First-principles data

Q: What does GGA-PBE give for the (11-20) surface of HfSiC2 [R3m] (thickness t = 8.3 Å)?
A: The ionization potential (IP) is 3.8 eV.

Q: What does r²SCAN give for a free-standing 2D crystal of Bi4Sb2STe8 [C2/m] (1 ML)?
A: The ionization potential (IP) is 5.3 eV.

Q: What does GGA-PBE give for the (10-10) surface of YF3 [P-3m1] (13.6 Å film)?
A: The ionization potential (IP) is 8.7 eV.

Task: estimate the rev-vdW-DF2 result for a free-standing 2D crystal of Hf2TiS6 [C2/m] (N = 2 layers).
Answer: ionization potential (IP) 6.3 eV

Q: What does HSE give for the (110) surface of zinc-blende BP (thickness t = 4.8 Å) (remark: doubtful: the step to a band edge, which was taken from another method's bands, may not hold here)?
A: The ionization potential (IP) is 6.1 eV.

Task: estimate the GGA-PBEsol result for the (001) surface of GeSiO4 [P-421m] (16.7 Å film).
Answer: ionization potential (IP) 6.4 eV

Q: What does HSE06+D3(BJ) give for the (11-20) surface of GaAlSbBi [R3m] (thickness t = 6.7 Å)?
A: The ionization potential (IP) is 4.7 eV.

Task: estimate the r²SCAN result for the (110) surface of altaite (PbTe) (thickness t = 9.3 Å).
Answer: ionization potential (IP) 5.0 eV
When PbTe (Fm-3m) is measured, the ionisation energy is 5 eV (photoemission threshold).

Q: What does GGA-PBE give for the (100) surface of YSc2Al2N5 [C2/m] (thickness t = 13.8 Å)?
A: The ionization potential (IP) is 5.2 eV.

Task: estimate the GGA-PBEsol result for a (110) film of SiS2 (about 10 Å thick, with Te for the outermost S).
Answer: ionization potential (IP) 5.8 eV

Task: estimate the PBE0@PBE result for the (11-20) surface of Cd2SeTe [P3m1] (8.9 Å film).
Answer: ionization potential (IP) 6.4 eV

Task: estimate the PBE+D3(BJ) result for a sheet of 1T-SnSe2 [P-3m1] (2 layers).
Answer: ionization potential (IP) 5.9 eV